Simulation summary

We ran r2SCAN+rVV10 on Sb_6/(2×1)-O/W(110) (θ_O = 0.5 ML, O at 3-fold hollow sites) (lowest-energy 3D or upright configuration) and found that its smallest Sb-Sb separation within the cluster is 2.81 Å, its shortest distance to a surface W atom is 2.82 Å, its Q$_{Bader}$ of the cluster is 0.15 e, its cluster net spin magnetic moment from Hirshfeld analysis is 0.0 μ_B and its adhesion energy relative to the free cluster frozen in its supported geometry (positive = bound) is 7.22 eV.